At the DFT (LDA) level, monoclinic MgSrBaP2 in Cm, No. 8 shows a directionally averaged hole effective mass (harmonic mean) of 0.468 m0.
At the vdW-DF-C09 level, tetragonal Ag2MgSiS4 in I-42m, No. 121 (remark: doubtful) shows a directionally averaged hole effective mass (harmonic mean) of 1.058 m0.
According to TASK, monoclinic NaHTe in P21/m, No. 11 (remark: doubtful) has a directionally averaged hole effective mass (harmonic mean) of 0.743 m0.
According to vdW-DF2, trigonal K2CsI3 in P-3m1, No. 164 has a directionally averaged hole effective mass (harmonic mean) of 1.122 m0, a polycrystalline shear modulus in the Voigt-Reuss-Hill approximation of 5.77 GPa, a polycrystalline Young's modulus (Hill) of 14.88 GPa, an elastic stiffness coefficient c11 of 18.68 GPa and an elastic stiffness coefficient c12 of 6.33 GPa.
According to HISS, monoclinic SnCdCu2Te3S in Cm, No. 8 has a directionally averaged hole effective mass (harmonic mean) of 0.279 m0 and an excess enthalpy over a mechanical mixture of I-42m Cu2CdSnTe4 and I-42m Cu2CdSnS4 of 22.82 meV atom⁻¹.
According to rVV10, monoclinic Bi2Sb2SSeTe4 in Cm, No. 8 (remark: doubtful: the gap is so narrow that the bands may be inverted) has a directionally averaged hole effective mass (harmonic mean) of 0.139 m0.
According to vdW-DF, monoclinic Zn2Sn2Se3Te in C2, No. 5 (remark: doubtful: it relaxed to a cell whose proportions differ from the given one's by over 8%) has a directionally averaged hole effective mass (harmonic mean) of 0.497 m0.
According to r2SCAN+D3(BJ), monoclinic In4SeS3 in Pm, No. 6 has a directionally averaged hole effective mass (harmonic mean) of 0.312 m0, a highest zone-center phonon frequency of the computed cell of 310.5 1/cm and an excess enthalpy over a mechanical mixture of R-3m InS and R-3m InSe of 3.104 meV atom⁻¹.
At the LMBJ level, rhombohedral TlAsTe2 in R3m, No. 160 shows a directionally averaged hole effective mass (harmonic mean) of 0.262 m0.
According to DFT (LDA), monoclinic Cu2TlKBr2Cl2 in C2, No. 5 has a directionally averaged hole effective mass (harmonic mean) of 2.209 m0, a highest zone-center phonon frequency of the computed cell of 390.3 1/cm and an excess enthalpy over a mechanical mixture of I222 KTlCu2Cl4 and I222 KTlCu2Br4 of 5.670 meV atom⁻¹.
According to r2SCAN+D3(BJ)-ATM, monoclinic ZnCa2O2Br2 in C2/m, No. 12 (remark: doubtful) has a directionally averaged hole effective mass (harmonic mean) of 1.359 m0.
At the HLE16 level, orthorhombic SrSiAsP in I212121, No. 24 shows a directionally averaged hole effective mass (harmonic mean) of 0.456 m0.
At the r2SCAN+D3(BJ) level, tetragonal RbCs3Se2 in P-4m2, No. 115 shows a directionally averaged hole effective mass (harmonic mean) of 2.064 m0.
According to vdW-DF-cx, trigonal AlInN2 in P3m1, No. 156 (under uniaxial strain of +1.5% in the [0001] direction) has a directionally averaged hole effective mass (harmonic mean) of 0.388 m0.
According to DFT-PBEsol, monoclinic Ga3In2P4Sb in Cm, No. 8 has a directionally averaged hole effective mass (harmonic mean) of 0.117 m0, a highest zone-center phonon frequency of the computed cell of 359.9 1/cm and an excess enthalpy over a mechanical mixture of Cm In5P4Sb and Cm Ga5P4Sb of 8.162 meV atom⁻¹.
At the DFT-PBEsol level, TlAl3P4 in P3m1 shows a directionally averaged hole effective mass (harmonic mean) of 0.283 m0, a polycrystalline shear modulus in the Voigt-Reuss-Hill approximation of 38.41 GPa, a polycrystalline Young's modulus (Hill) of 98.94 GPa, an elastic stiffness coefficient c11 of 133.5 GPa and an elastic stiffness coefficient c12 of 55.14 GPa.